r2SCAN run on TiMnCo₂ (No. 123) finished: titanium 3d density of states at the Fermi energy per eV per titanium atom = 0.27, manganese 3d density of states at the Fermi energy per eV per manganese atom = 0.13, cobalt 3d density of states at the Fermi energy per eV per cobalt atom = 0.091
r2SCAN run on Na3Y2NpS6 (C2/m), 237Np Mössbauer spectrum finished: isomeric shift of Np referred to NpAl₂ = 22 mm/s